Within r2SCAN+D4, CsLiCdO2 (P-1) (remark: doubtful) is found to have a hole effective mass (harmonic mean over directions) of 2.606 m0.
Within PBEsol, BaCuBiTe3 (P21/m) (remark: doubtful) is found to have a hole effective mass (harmonic mean over directions) of 0.836 m0.